According to DFT (PBE), Mg₃Cd₅O₈ (Pm) has a computed band gap of 0.62 eV.
According to r2SCANh, As3Sb (Pm) has a computed band gap of 0.00 eV.